Calculated properties

crystal, symmetry, functional, remark, heat of formation [eV/atom]
Ga4S4SeTe, #12, r²SCAN, doubtful: it includes the strain energy of another functional's geometry, -0.10
Be2Sn2P3Bi, #5, rVV10, -, -0.08
TeAsCl, P3m1, PBEsol+D3, -, -0.50
SrOsFeS6, P-31m, r²SCAN, doubtful: it includes the strain energy of another functional's geometry, -0.52
La4PTe3, #65, HSE, -, -1.86
AuAgSiSSe2, #4, DFT-LDA, doubtful: it includes the strain energy of another functional's geometry, -0.17
TaCo6Si4, #187, BEEF-vdW, doubtful: it includes the strain energy of another functional's geometry, -0.45
Cs2LiVI6, P-3m1, WC, -, -1.55
Hf3Co2V2Si5, Pmm2, r²SCAN, -, -0.28
CsRb2TcO4, I-42m, HSE, "doubtful: the cells may be in different spin or electronic states, so their differences needn't come from the stated change", -1.53
AuSnSb, C2, TM, doubtful: it relaxed to a cell whose proportions differ from the given one's by over 8%, -0.02
Nb2Ag2MgBaO8, #147, DFT-LDA, doubtful: it includes the strain energy of another functional's geometry, -2.48